Computed values

MnSn₂O₂Cl₂ in C2/m, two-dimensional crystal, 2 ML by PBEsol+DMFT (remark: not the ground state) → theoretical electronic band gap 2.82 eV
NiV₂Se₄(010) slab in C2/m, d_slab = 8.3 Å by LDA → theoretical electronic band gap 0.00 eV